formula; space group; functional; result
HfZr6Sn3B8; P-6m2; DFT (PBEsol); "ρ 7.75 g/cc; Fermi-level density of states 0.20 per eV per atom"
LiCa3RuO6; R-3c, no. 167; DFT (r2SCAN); "ρ 4.11 g/cc; signed distance to the hull of all other phases (positive above) -31 meV atom⁻¹; cohesion energy 5.35 eV/atom"
CaB2C4; Amm2, no. 38; r2SCAN+rVV10; "ρ 2.31 g/cc; signed distance to the hull of all other phases (positive above) -2 meV atom⁻¹; cohesion energy 6.84 eV/atom"
LiCuZrS3; Cmcm, no. 63; DFT (r2SCAN); magnetization M 0.00 μB/atom